First-principles data

DFT-r2SCAN gives a Pt substitutional on Rh (PtRh) in cubic intermetallic HfRh2Zn (space group Fm-3m, no. 225) (1/16 substitution) a cell length a of 6.237 Å, an average nearest-neighbor distance at the 8-coordinate dopant site of 2.723 Å and a ΔV_atom/V_atom of 0.462 %. DFT-HSE06 gives orthorhombic intermetallic Pd13Au3 (space group Amm2, no. 38) an electronic density of states near the Fermi level (within about 0.4 eV) of 1.044 states/eV per atom. DFT-PBEsol predicts that a thin film exposing the (110) face of intermetallic MgCu2In (roughly 11 angstroms thick) has a WF of 4.22 eV. DFT-PBEsol gives trigonal intermetallic Ir2Rh7 (space group P-31m, no. 162) a cell volume per atom of 13.6 Å^3/atom. MACE-MPA-0 (machine-learned potential) gives orthorhombic intermetallic AgCu9 (space group Pmmm, no. 47) a B0 of 124 GPa. DFT-HSE06 gives Hf2CSe MAX phase(11-20) (8.5 Å slab) a WF of 3.73 eV. PET-OMat-S (machine-learned potential) gives Pb substituting for Si in SiSTe (space group P-1) (1 in 12) (remark: doubtful: it includes the strain energy of another functional's geometry) a substitution energy of 1.03 eV. DFT-r2SCAN gives hexagonal intermetallic RuCoNi2(11-20) (space group P-6m2, no. 187) (7.6 Å slab) a net spin moment of 1.15 μ_B/atom. PBEsol+DMFT predicts that an Y substitutional on Pd (YPd) in pyrite-type palladium dinitride (25% Y doping) has a max. long-lived d moment (PM state) of 0.019 μ_B and a maximum equal-time d-shell moment of 0.937 μ_B. DFT-PBEsol gives monoclinic AlGaSTe2 (space group Cc, no. 9) a B0 of 26 GPa. PET-MAD-S 1.6 (machine-learned potential) gives tetragonal GaIn4As4N (space group I4/m, no. 87) an arithmetic mean of the Voigt and Reuss shear moduli of 42.69 GPa, a Young's modulus (Voigt–Reuss–Hill average) of 106.6 GPa, a C11 of 125.8 GPa, a C12 of 45.34 GPa, a C13 of 36.32 GPa and a C33 of 149.2 GPa. mTASK predicts that L12 SnPt3(111) (11.6 Å slab) has a WF of 4.91 eV. DFT-PBEsol predicts that a Ta substitutional on Ti (TaTi) in monoclinic ordered SrHf0.5Ti0.5O3 (space group C2/m, no. 12) (1/4 substitution) has a substitution energy of 1.10 eV. DFT-HSE06 gives tetragonal intermetallic Pd4Ni5 (space group I4/mmm, no. 139) a formation energy of -0.20 eV per atom. DFT-HSE06 gives rhombohedral lanthanum cobalt aluminum oxide (La2CoAlO6) (space group R-3, no. 148) a cell volume per atom of 10.8 Å^3/atom. rev-vdW-DF2 gives trigonal hafnium titanium selenide (Hf2TiSe6) (space group P-31m, no. 162) a cell volume per atom of 23.7 Å^3/atom. r²SCANh predicts that Bi substituting for Sb in Ca2ScSbO6 (space group P21/c) (1 in 4) has a theoretical max. energy gap near EF of 3.952 eV and a theoretical energy gap between occupied and unoccupied states of 3.952 eV. DFT-r2SCAN predicts that orthorhombic Bi3YO4Se2 (space group Amm2, no. 38) (remark: doubtful) has an electron effective mass of 0.36 m0. DFT-r2SCAN gives a neutral Cu monovacancy (VCu) (next to 5 Al, 6 Cu and 1 Ga) in triclinic intermetallic Cu7GaAl4 (space group P-1, no. 2) (24 atoms/cell) an electronic density of states near the Fermi level (within about 0.4 eV) of 0.223 states/eV per atom. DFT-PBEsol predicts that a neutral La-on-Al antisite (LaAl) (site 1 of 3) in tetragonal intermetallic La2AgCu3Al4 (space group P-4m2, no. 115) (30 atoms/cell) has an electronic density of states near the Fermi level (within about 0.4 eV) of 0.624 states/eV per atom. DFT-r2SCAN predicts that the (10-11) face of hexagonal barium silicide (BaSi2) (space group P6/mmm, no. 191) (17.3 Å slab) has a mean nearest-neighbour distance of 2.705 Å, a height difference between the highest and lowest nuclei in the film of 15.53 Å and a smallest interatomic separation of 2.364 Å. DFT-HSE06 predicts that a Rh substitutional on Ga (RhGa) in cubic gallium(III) antimonide (1/16 substitution) (remark: doubtful: the moment doesn't fit the electron count, so bands are partly filled on this k-mesh) has a theoretical energy gap between occupied and unoccupied states of 0.000 eV, a M_tot per cell of 1.759 μ_B and a maximum spin magnetic moment on a single atom of 0.868 μ_B. DFT-HSE06 gives monoclinic intermetallic Sr3NiAg(110) (space group C2/m, no. 12) (12.0 Å slab) (remark: doubtful: it includes the strain energy of another functional's geometry) a surface energy per unit area of 0.57 J/m2. OFR2 gives monoclinic scandium hafnium tantalum carbide (ScHf2TaC4) (space group P2/m, no. 10) an electronic density of states near the Fermi level (within about 0.4 eV) of 0.153 states/eV per atom. DFT-PBEsol predicts that the (110) face of orthorhombic indium gallium antimonide (InGa2Sb3) (space group C2221, no. 20) (12.0 Å slab) has a mean nearest-neighbour distance of 2.802 Å, a height difference between the highest and lowest nuclei in the film of 11.21 Å and a smallest interatomic separation of 2.710 Å. PET-OMat-S (machine-learned potential) gives trigonal intermetallic NbV5 (space group P-3m1, no. 164) a B0 of 162 GPa. DFT-PBEsol gives orthorhombic vanadium rhodium arsenide (VRhAs) (space group Pnma, no. 62) a net spin moment of 0.31 μ_B/atom. DFT-r2SCAN predicts that an Ag substitutional on Y (AgY) in beta-YDS (space group C2/m, no. 12) (16.7% Ag doping) has a M_tot per cell of 2 μ_B and a maximum spin magnetic moment on a single atom of 0.804 μ_B. DFT-PBEsol gives a (0001) film of Ru4Co (about 11 Å thick ({111} on the underlying cubic axes), with Ir for the outermost Ru) (remark: doubtful) a net spin moment of 0.28 μ_B/atom. SevenNet-0+D3(BJ) (machine-learned potential) predicts that Sr2Ag2ZrSe3S2 (space group C2/m) has a B0 of 57 GPa. optB88-vdW gives tetragonal intermetallic AgInSn2(110) (space group P4/mmm, no. 123) (9.3 Å slab) (remark: doubtful) a WF of 4.10 eV. DFT-HSE06 gives hexagonal ZnCuAgY3Mg3 (space group P-6, no. 174) an electronic density of states near the Fermi level (within about 0.4 eV) of 0.676 states/eV per atom.